Relaxed structures from a DFT study of the reaction Ti(CH3)Cl3* → Ti(CH3)Cl2* + Cl* on Si-terminated C54-TiSi2(111) precovered with 5.9 I per nm²

They can include metastable forms and reference structures, such as a clean host or a free molecule. Learned potentials proposed many of the starting structures, and made any amorphous part.

A slab (I8Si48Ti24), relaxed in rev-vdW-DF2 with the first 30 atoms held:
80
Lattice="11.8869 0 0 -3.2621 11.4608 0 0 0 27.5" pbc="T T F"
Si 0.07 2.651 6
Si 6.014 2.651 6
Si 2.945 6.471 6
Si 8.889 6.471 6
Si -0.123 10.292 6
Si 5.82 10.292 6
Si 3.042 1.896 6.934
Si 8.986 1.896 6.934
Si -0.026 5.716 6.934
Si 5.917 5.716 6.934
Si 2.849 9.536 6.934
Si 8.792 9.536 6.934
Ti 5.072 0.384 7.256
Ti 11.016 0.384 7.256
Ti 2.004 4.204 7.256
Ti 7.947 4.204 7.256
Ti -1.065 8.024 7.256
Ti 4.879 8.024 7.256
Ti -0.968 3.448 8.19
Ti 4.975 3.448 8.19
Ti 1.907 7.269 8.19
Ti 7.85 7.269 8.19
Ti -1.162 11.089 8.19
Ti 4.782 11.089 8.19
Si 1.062 1.936 8.512
Si 7.005 1.936 8.512
Si 3.937 5.757 8.512
Si 9.88 5.757 8.512
Si 0.868 9.577 8.512
Si 6.812 9.577 8.512
Si 3.976 1.212 9.445
Si 9.913 1.216 9.444
Si 0.91 5.03 9.438
Si 6.849 5.056 9.427
Si -2.174 8.858 9.431
Si 3.773 8.858 9.426
Si 2.918 3.449 9.716
Si 8.827 3.482 9.726
Si -0.189 7.293 9.716
Si 5.793 7.294 9.726
Si 2.698 11.113 9.703
Si 8.68 11.104 9.73
Si -0.013 2.701 10.5
Si 5.906 2.708 10.54
Si 2.858 6.542 10.496
Si 5.729 10.376 10.515
Si 8.817 6.485 10.646
Si -0.22 10.289 10.626
Ti 1.996 1.134 11.126
Ti 7.94 1.183 11.096
Ti -1.028 4.968 11.096
Ti 4.848 4.972 11.077
Ti 1.837 8.799 11.099
Ti 7.719 8.786 11.106
Ti 4.955 0.329 11.98
Ti 10.929 0.417 11.969
Ti 1.959 4.21 11.968
Ti 7.871 4.229 12.019
Ti -1.164 8.015 11.985
Ti 4.786 8.053 11.981
Si 6.749 6.483 12.14
Si 3.736 10.353 12.134
Si 3.937 2.681 12.179
Si 9.854 2.704 12.219
Si 0.843 6.5 12.221
Si -2.276 10.293 12.162
Si 3.2 6.243 12.838
Si 0.323 2.467 12.852
Si 6.221 2.477 12.945
Si 6.048 10.087 12.873
Si -0.214 10.595 13.241
Si 8.763 6.928 13.252
I 9.126 3.834 14.618
I 0.104 7.487 14.599
I 6.145 0.464 14.791
I 7.176 11.329 14.838
I 1.56 3.598 14.871
I 4.365 7.375 14.862
I 8.205 7.459 15.694
I -0.836 11.062 15.685
